Simulation summary

CaNi4S2O6 [P-3m1]
functional: hybrid DFT (HSE06)
ω_max(Γ) of the simulation cell: 637.6 1/cm
maximum local spin moment: 0.948 μ_B

Mg4VPAs6 [Cm]
functional: DFT (r2SCAN)
ω_max(Γ) of the simulation cell: 389.4 1/cm
formation energy referenced to the Cmc21 phases of Mg2PAs3 and Mg2VAs3: 2.102 meV/atom

CoPSe [P213]
functional: DFT (r2SCAN)
ω_max(Γ) of the simulation cell: 405.6 1/cm

Au2Se2BrCl [P1]
functional: PET-OMAD-S+D3(BJ) (machine-learned potential)
ω_max(Γ) of the simulation cell: 314.9 1/cm
formation energy referenced to the P-1 phases of AuSeCl and AuSeBr: 0.849 meV/atom